Compound	System	Method	Remark	Harmonic wavenumber [cm-1]	Harmonic wavenumber with D in place of H [cm-1]
Si(110) with each topmost Si atom capped by a single H	band of the symmetric Mo-O stretch of O bonded to Mo (one mode per cell) at the reacting site after the step Si-H* + MoO2Cl2 → Si-MoO2Cl* + HCl, cell covering 1.3 square nanometres	r²SCAN+rVV10	the product may have lower forms	1010	1010